A (11-20)-oriented surface of trigonal As1 Ga3 P1 Sb1 [P3m1] (film thickness 4.1 Å) was studied in GGA-PBE, where its EA equals 3.75 eV.
SrCa2MgPb2 [Pmn21] was studied in GGA-PBE, where its unit cell dimension a equals 5.098 Å, its b-axis length equals 8.176 Å and its c-axis length equals 9.979 Å.
cubic NiCr₂O₄ was studied in r²SCAN (remark: doubtful: the cell's symmetry or starting geometry may have kept it from a lower structure), where its density of electronic states g(E) within roughly 0.4 eV on either side of the Fermi level equals 0.479 states/eV per atom and its spin polarization near EF equals 100 %.
Within PBE+D3(BJ), a neutral S self-interstitial (Sᵢ) in trigonal Hf2 S1 Se3 [P3m1] (-2% biaxial strain in the (0001) plane, 24-atom supercell) is found to have a maximum host-atom displacement Δr_max of 1.036 Å.